OH-terminated amorphous Ta2O5 (4.7 OH nm⁻²), reaction BuSH → SBu* + H* (by S-H scission; BuSH = butanethiol), 1.27 nm² cell
functional: optB88-vdW//r2SCAN+rVV10
remark: r2SCAN+rVV10 missed its lab check on barriers; one patch of a glass that a learned potential made; the slab has a lower form
activation barrier from the adsorbed state: 0.82 eV
transition-state energy referenced to the reactants at infinite separation: -0.59 eV

molybdenum-doped tetragonal Hf0.5Zr0.5O2 (P42/nmc), 12.5% of cation sites occupied by Mo, with compensating vacancies on 6.25% of cation sites, stress-free, one quasi-random Zr14Hf12Mo4O64 cell
functional: HSE06 on r2SCAN+rVV10 geometries
remark: not checked against measurements; the tetragonal cell is distorted, and is tetragonal only on average
E_HOMO − E_HOMO(polar Pca2_1 phase), anion-aligned: -0.11 eV
CBM relative to the polar Pca21 phase's CBM, anion-aligned: 0.18 eV

t-phase ZrO2 (P42/nmc) with 9.38% Ni (cation-site basis) and 4.69% compensating O vacancies (O-site basis), stress-free, one quasi-random Zr29Ni3O61 cell
functional: DFT (r2SCAN)
remark: the same calculation in r2SCAN+rVV10 missed its lab check; the tetragonal cell is distorted, and is tetragonal only on average
mean static dielectric constant at fixed strain: 35.9
lowest principal clamped static permittivity ε^S: 26.0
intermediate principal component of the static permittivity tensor (clamped): 33.8
highest principal static k value at fixed strain: 47.8

substitutional Mn impurity at a lattice site 1.8 Å beneath the (100) surface of Ir
functional: rev-vdW-DF2
remark: the real surface reconstructs, unlike this one
vertical position of Mn above the clean surface's outermost atoms: -1.82 Å
off-center displacement of Mn: 0.00 Å
nearest Mn–Ir separation: 2.59 Å
partial charge on Mn from Bader analysis: 0.81 e
change in the slab's magnetic moment: 1.9 μB
largest atomic displacement in the host lattice: 0.06 Å

amorphous oxide of Ga and Zn in the atomic ratio 5:1, Ga atom (neighbours O at 1.85, 1.85, 1.86 and 1.87 Å; nearest metal Ga at 2.75 Å; 4.58 Å from the defect) at an O vacancy (charge +1; the missing O was bonded to 3 Ga; nearest metals Ga at 1.7 Å, Ga at 1.7 Å, Ga at 1.9 Å, Ga at 3.2 Å and Zn at 3.3 Å)
functional: LAK on r2SCAN geometries
remark: a learned potential made the glass; this form is never the stable one in HSE06
site-projected s spin magnetisation (PAW sphere): 0.004 electrons
n_p↑ − n_p↓ within the atomic PAW sphere: 0.003 electrons
net spin of d character in the atom's projector augmented-wave sphere: 0.000 electrons

monoclinic HfO2 [P21/c], F on O's site next to interstitial H, on the O site with 3 Hf neighbours at a mean 2.08 Å, net spin 1 μB at charge +1 and 0 μB at charge 0, in a metastable form at charge 0
functional: hybrid DFT (HSE06)
remark: one charge is never the lowest (negative U); a lower electronic state was found; such barriers missed their lab check, and real ones can be far lower
classical barrier to electron trapping by the defect in charge state +1, from configuration-coordinate curves: 0.04 eV
E_b (Marcus), electron capture, q = +1: 0.05 eV

isolated P⁰–Y⁰ atom pair, lowest electronic state found, head-on collision, by centre-of-mass energy
functional: scalar-relativistic MP2
remark: not checked against measurements
distance of closest approach r_0 at E = 1 eV: 1.826 Å
distance of closest approach r_0 at E = 3 eV: 1.744 Å
distance of closest approach r_0 at E = 10 eV: 1.554 Å
distance of closest approach r_0 at E = 100 eV: 1.037 Å
distance of closest approach r_0 at E = 300 eV: 0.770 Å
distance of closest approach r_0 at E = 1000 eV: 0.524 Å

Ru(0001), with a quarter layer of O in hcp hollows (2×2), reaction Ru(dmbd)(CO)3 → Ru(dmbd)(CO)2* + CO* (Ru(dmbd)(CO)3 = tricarbonyl(2,3-dimethylbutadiene)ruthenium), 1.01 nm² cell
functional: rev-vdW-DF2//r2SCAN+rVV10
remark: not checked against measurements
reaction energy before product desorption, relative to the separated reactants: -3.22 eV

otherwise H-passivated Si(001)-2×1 surface, reaction Br* + H* → HBr(g) (recombinative desorption) at the two atoms of one dimer (Si-Br and Si-H), 2.36 nm² cell
functional: HSE06-D3(BJ)//r2SCAN+rVV10
remark: not checked against measurements
reaction energy to the separated products: 3.15 eV
reaction energy ΔE before by-product desorption, products adsorbed: 2.74 eV
desorption energy of the volatile product: 0.40 eV

amorphous oxide of In and Ga in the atomic ratio 3:1, O atom (bonded to 1 In and 2 Ga; 2.80 Å from the defect) at interstitial H (charge -1; as H on metal; nearest metals In at 1.8 Å, In at 2.0 Å, Ga at 2.8 Å, In at 3.0 Å and Ga at 3.1 Å)
functional: LAK on r2SCAN geometries
remark: such values missed their lab check; a learned potential made the glass; usually not the lowest form at this charge
C_Q(¹⁷O): 5.33 MHz

rutile SnO2, vacancy on the O sublattice, charge +1, spin 1/2, about C2v symmetry, nucleus: Sn with 6 O at 2.05 to 2.12 Å, 3.71 Å from the atom with the most spin
functional: DD-PBE0 on HSE06 geometries
remark: the isotropic part lacks core polarization
isotropic ¹¹⁹Sn hyperfine coupling constant A_iso: -564 MHz
axial component b of the tin-119 hyperfine tensor (A∥ = A_iso + 2b): -13.4 MHz

the gas-phase reaction Cr(OAc)3 → Cr(OAc)2 + OAc
functional: PBE0-D3(BJ)
initial-state Cr-O bond length for the ligand that is lost: 1.996 Å
Wiberg-Mayer bond order to the leaving group (total): 0.78
net charge on the dissociating ligand in the undissociated reactant from Bader analysis: -0.63 e
electronic dissociation energy to unrelaxed fragments: 452 kJ/mol